r2SCAN+U gives the (110) surface plane of orthorhombic La3CoO6 in Cmc21 (O-terminated, with La, O and Co beneath) a surface energy γ of 0.85 J m⁻².